DFT results

With r2SCAN meta-GGA, we obtain for the (100) surface of δ-TaN [Fm-3m, No. 225] a surface energy of 1.18 J/m2.

Experimentally, HfNiSn (F-43m) has a band gap of 0.22 eV (half-Heusler, approximate, undoped). Calculations on half-Heusler HfNiSn [F-43m, No. 216] with HSE06 hybrid DFT yield a computed least direct gap of 1.50 eV and a computed band gap with spin-orbit coupling of 0.40 eV.

Calculations on ordered Cs0.5Li0.5Cl [P4/nmm, No. 129] with r2SCAN+rVV10 yield a bulk modulus of 22 GPa.

With r2SCAN meta-GGA, we obtain for CaRu2Ge2 [I4/mmm, No. 139] a volume of 18.1 Å³/atom.